Computed values

reaction Rh(Cp)* → Rh* + (Cp)* on Rh(211); harmonic transition-state theory on optB88-vdW//rev-vdW-DF2 (remark: the same calculation in rev-vdW-DF2 missed its lab check on barriers; an adsorbate's ring lies on the surface, and has nearly left its metal); log10 of the forward rate constant in s⁻¹ (200 °C): 8.1; log10 of the forward rate constant in s⁻¹ (300 °C): 8.9; log10 of the forward rate constant in s⁻¹ (400 °C): 9.5
acetylacetonate complex Ir(acac)(CO)2* splitting into Ir(acac)(CO)* and CO* on Ir(211) precovered to 4.4 Al per nm², 1.82 nm² cell, acac: acetylacetonate; harmonic transition-state theory on optB88-vdW//rev-vdW-DF2 (remark: the same calculation in rev-vdW-DF2 missed its lab check on clean surfaces' barriers; an adsorbed state may be short-lived; only an estimate, as no saddle converged; may be too fast, as any rise to the separated fragments isn't counted); log10 of the forward rate constant in s⁻¹ (200 °C): 1.2; log10 of the forward rate constant in s⁻¹ (300 °C): 3.0; log10 of the forward rate constant in s⁻¹ (400 °C): 4.3
the reaction N2H4* → 2 NH2* on Ru(10-15) precovered with 2.2 tmm per nm², 1.35 nm² cell, tmm: trimethylenemethane; harmonic transition-state theory on rev-vdW-DF2 (remark: this method missed its lab check on clean surfaces' barriers; the layer rearranges into a lower form than its reference; the layer has a lower arrangement that the search missed; counts from the reactant's rearranged layer; the search may have missed a lower arrangement of the layer); log10 of the forward rate constant in s⁻¹ (200 °C): 8.7; log10 of the forward rate constant in s⁻¹ (300 °C): 9.6; log10 of the forward rate constant in s⁻¹ (400 °C): 10.1
bond-breaking step MoO2I2* → MoO2I* + I* on hydrogen-precovered molybdenum (110), 10.7 H nm⁻², slab cell with a surface area of 1.12 nm²; harmonic transition-state theory on r2SCAN+rVV10//rev-vdW-DF2 (remark: the same calculation in rev-vdW-DF2 missed its lab check on clean surfaces' barriers; it may split as it lands; may be too fast, as any rise to the separated fragments isn't counted); log10 of the forward rate constant in s⁻¹ (200 °C): 11.3; log10 of the forward rate constant in s⁻¹ (300 °C): 11.5; log10 of the forward rate constant in s⁻¹ (400 °C): 11.6